{"formula": "clean a-Al₂O₃ slab", "case": "surface Al atom (bonded to 4 O, and to Cl of the adsorbate; 1.0 Å below the adsorbate-free surface's top heavy atom) beside reacted SiCl4 (split into Cl2Si (on O) and 2 × Cl (on Al)), adsorbed at a surface density of 0.90 × 10¹⁴ per cm²", "xc": "r2SCAN+rVV10", "remark": "one small patch, and a learned potential made the glass; other products may be lower", "smallest bond length d(Al–O) [Å]": 1.80, "maximum bond distance r_max(Al–O) [Å]": 1.90, "Al(surface)-Cl(adsorbate) bond distance [Å]": 2.20}